## Sc5Ir4Pt [No. 123]
r2SCAN meta-GGA results
absorption of a small sphere in water (400 to 700 nm): 24 μm²/μm³
absorption of a small sphere in water (700 to 1350 nm): 3.6 μm²/μm³